Calculated properties

At the r2SCAN meta-GGA level, an O atom (bonded to 1 In and 2 Ga; 3.92 Å from the defect) at an O vacancy holding one H (charge -1; as H on metal; the missing O was bonded to 2 In and 1 Zn; nearest metals In at 1.4 Å, In at 2.4 Å, Zn at 2.6 Å, Ga at 3.1 Å and In at 3.7 Å) in amorphous InGaZnO4 of low density (4.75 g/cm³) (remark: not checked against measurements; a learned potential made the glass; metals trap two of the electrons, and in HSE06 such forms are almost never as stable as charge +1; without the cell's charged background, about 0.2 eV higher per unit of positive charge; with the core hole its sign may differ) shows a ΔEB(O 1s, initial state) with respect to the pristine-film O average of -0.27 eV and an initial-state oxygen 1s core-electron binding energy minus that of the same atom without the defect of -0.36 eV.
At the r2SCAN meta-GGA level, an O atom (bonded to 4 In; 3.31 Å from the defect) at an O vacancy (charge 0; the missing O was bonded to 4 In; nearest metals In at 1.8 Å, In at 2.0 Å, In at 2.6 Å, In at 3.0 Å and In at 3.7 Å) in amorphous-phase In2O3 (remark: not checked against measurements; a learned potential made the glass; it may ionize in a larger cell; with the core hole its sign may differ) shows a ΔEB(O 1s, initial state) with respect to the pristine-film O average of 0.28 eV and an initial-state oxygen 1s core-electron binding energy minus that of the same atom without the defect of 0.03 eV.
At the r2SCAN meta-GGA level, an O atom (bonded to 3 In and 1 Ga; 2.95 Å from the defect) at interstitial H (charge -1; as H on metal; nearest metals Ga at 1.6 Å, Ga at 2.5 Å, Ga at 2.5 Å, In at 2.9 Å and Ga at 3.2 Å) in amorphous In-Ga oxide (In:Ga = 1:1) (remark: not checked against measurements; a learned potential made the glass; usually not the lowest form at this charge; without the cell's charged background, about 0.2 eV higher per unit of positive charge; with the core hole its sign may differ) shows a ΔEB(O 1s, initial state) with respect to the pristine-film O average of 0.29 eV and an initial-state oxygen 1s core-electron binding energy minus that of the same atom without the defect of -0.03 eV.
At the r2SCAN meta-GGA level, an O atom (neighbours Zn at 1.91 Å (which has 4 O), Zn at 1.96 Å (4 O), Zn at 2.00 Å (4 O), Zn at 2.11 Å (4 O); 3.46 Å from the defect) at an O vacancy holding one H (charge +1; as H on metal; the missing O was bonded to 4 Zn; nearest metals Zn at 2.1 Å, Zn at 2.3 Å, Zn at 2.4 Å, Zn at 2.6 Å and Zn at 3.3 Å) in amorphous In-Ga-Zn oxide (In:Ga:Zn = 1:1:4) (remark: not checked against measurements; a learned potential made the glass; includes a lasting rearrangement of the glass; without the cell's charged background, about 0.2 eV higher per unit of positive charge; with the core hole its sign may differ) shows a ΔEB(O 1s, initial state) with respect to the pristine-film O average of 0.14 eV and an initial-state oxygen 1s core-electron binding energy minus that of the same atom without the defect of 0.66 eV.
At the r2SCAN meta-GGA level, an O atom (bonded to 3 In and 1 Ga; 3.17 Å from the defect) at an O vacancy holding one H (charge -1; as H on metal; the missing O was bonded to 4 In; nearest metals Ga at 1.6 Å, In at 2.2 Å, In at 2.3 Å, In at 2.6 Å and In at 3.7 Å) in a-InGaO (In:Ga = 3:1) (remark: not checked against measurements; a learned potential made the glass; it may ionize in a larger cell; metals trap two of the electrons, and in HSE06 such forms are almost never as stable as charge +1; without the cell's charged background, about 0.2 eV higher per unit of positive charge; with the core hole its sign may differ) shows a ΔEB(O 1s, initial state) with respect to the pristine-film O average of 0.21 eV and an initial-state oxygen 1s core-electron binding energy minus that of the same atom without the defect of -0.23 eV.
According to r2SCAN meta-GGA, an O atom (bonded to 2 In and 1 Ga; to 1 In, 1 Ga and 1 Zn without the defect; 1.60 Å from the defect) at interstitial H (charge -1; as a hydroxyl; nearest metals In at 2.3 Å, In at 2.5 Å, Zn at 2.5 Å, In at 2.6 Å and In at 2.8 Å) in a-InGaZnO (In:Ga:Zn = 4:2:3) (remark: not checked against measurements; a learned potential made the glass; metals trap two of the electrons, and in HSE06 such forms are almost never as stable as charge +1; without the cell's charged background, about 0.2 eV higher per unit of positive charge; with the core hole its sign may differ) has a ΔEB(O 1s, initial state) with respect to the pristine-film O average of -0.10 eV and an initial-state oxygen 1s core-electron binding energy minus that of the same atom without the defect of -0.26 eV.